Compound; Symmetry; Case; Method; Remark; ΔE_sub [eV]
MgZnSi2O6; R3; Ag substituting for Zn, 1 in 4; DFT (PBEsol); -; 4.04
gallium aluminum indium nitride (GaAl3In2N6); P3m1; substitutional zinc impurity at the gallium site, 1 in 4; PBEsol+D3(BJ); doubtful: it includes the strain energy of another functional's geometry; 2.18
RuB2; Pmmn; Au substituting for Ru, 1 in 8; r2SCAN meta-GGA; -; 4.58
strontium magnesium arsenide (SrMg2As2); P-3m1; substitutional lithium impurity at the magnesium site, under -3% of biaxial strain in the (0001) plane (on the ordered crystal's own axes), 1 in 12; DFT (PBE); doubtful; 0.68
cadmium indium aluminum oxide (CdInAlO4); R3m; substitutional germanium impurity at the aluminum site, 1 in 4; PET-OMAD-S (machine-learned potential); -; 3.63
metallic lithium; P-3m1; silver at a substitutional site, 1 in 72; DFT (PBE); doubtful: it includes the strain energy of another functional's geometry; -0.59
ordered Si0.5Ge0.5; P-6m2; substitutional antimony impurity at the germanium site, under +0.8% of biaxial strain in the (0001) plane, 1 in 18; DFT (PBEsol); -; 0.83
Ca4GeN4; P21/c; substitutional lead impurity at the germanium site, 1 in 4; DFT-LDA; doubtful: it includes the strain energy of another functional's geometry; 3.24
NaSn5; P-421m; Al substituting for Sn (9-fold site), 1 in 20; MACE-MPA-0 (machine-learned potential); -; 0.55
Li2CdGeSe4; I-42m; substitutional zinc impurity at the cadmium site, 1 in 5; WC; doubtful: it includes the strain energy of another functional's geometry; -0.07
TiSiC2; P3m1; Fe substituting for Si (site 4 of 4), 1 in 12; DFT (PBE); doubtful; 2.82
GeGaSbTe4; -; substitutional tin impurity at the germanium site in a sheet, 1 in 4; PET-MAD-S 1.6 (machine-learned potential); -; -0.49
hafnium zirconium carbide (Hf2ZrC3); Immm; substitutional nitrogen impurity at the carbon site (site 2 of 2), 1 in 15; PET-OMat-S (machine-learned potential); -; -2.31
VSiC2; P3m1; substitutional boron impurity at the silicon site (site 2 of 2), 1 in 8; DFT-LDA; doubtful: it includes the strain energy of another functional's geometry; 1.84
WTiSe2Te2; P-6m2; substitutional sulfur impurity at the tellurium site, 1 in 8; PET-MAD-S 1.6 (machine-learned potential); doubtful: it includes the strain energy of another functional's geometry; -1.12
TaMoS4; P-6m2; As substituting for S (next to 3 Ta), 1 in 16; SevenNet-0 (machine-learned potential); doubtful: it includes the strain energy of another functional's geometry; 1.41
In2GaSb3; Cm; As substituting for Sb (next to 2 Ga and 2 In), 1 in 15; DFT (PBEsol); -; -0.12
hafnium zirconium titanium nitride (HfZrTi2N4); I-4m2; substitutional vanadium impurity at the titanium site (site 2 of 2), 1 in 8; DFT-LDA; doubtful: it includes the strain energy of another functional's geometry; 1.83
Ga8Se5S3; P1; Br substituting for S (site 2 of 3), 1 in 6; DFT-LDA; doubtful: it includes the strain energy of another functional's geometry; 1.06
AuSb2; Pa-3; Cu substituting for Au, 1 in 8; MACE-MPA-0 (machine-learned potential); -; 0.49
ordered Hf0.5Ti0.5C; R-3m; substitutional niobium impurity at the titanium site, 1 in 7; DFT (PBE); -; 0.06
lithium phosphide (LiP5); Pna21; substitutional germanium impurity at the phosphorus site (site 5 of 5), 1 in 20; DFT (PBEsol); doubtful: it includes the strain energy of another functional's geometry; 1.05
Sb2Se2Te; R3m; substitutional bismuth impurity at the tellurium site, 1 in 7; r2SCAN+D3(BJ); -; 0.66
WNbS3Te; P3m1; substitutional tantalum impurity at the niobium site, 1 in 4; SevenNet-0 (machine-learned potential); doubtful: it includes the strain energy of another functional's geometry; 0.00